Simulation summary

pristine Si(100) in the p(2×2) buckled-dimer reconstruction after an uptake of 13.5 H atoms nm⁻², recoil ejection of H from the surface, topmost H, bonded to 1 surface Si atom, initial velocity along the outward normal, 1.18 nm² supercell, T = 0 K by DFT (r2SCAN) => d(H–Si) for the bond to the surface before the kick 1.49 angstrom, Bader charge on the kicked H atom before the kick -0.63 e